First-principles data

Calculations on the reaction SiH4* → SiH3* + H* on Ni/Si-terminated NiSi(111) precovered with 1.3 (Cp) per nm² (periodic surface cell of 1.54 square nanometres) with rev-vdW-DF2 (remark: the barrier may be too low, as DFT didn't follow the whole path) yield a length of the breaking Si-H bond in the transition state of 2.03 angstrom, a ν‡ (magnitude of the imaginary frequency, fixed slab) of 505 1/cm, a q_ads(TS), net Bader charge of -0.05 e and a zero-point vibrational energy correction to the forward reaction barrier of -0.06 eV.

With rev-vdW-DF2, we obtain for H atom transfer from adsorbed SiH2CH3 to the Si-terminated (112) surface of tetragonal WSi2, leaving SiHCH3* (remark: the saddle has no imaginary mode on a rigid slab) a length of the breaking Si-H bond in the transition state of 2.00 angstrom, a q_ads(TS), net Bader charge of -0.39 e and a zero-point vibrational energy correction to the forward reaction barrier of -0.03 eV.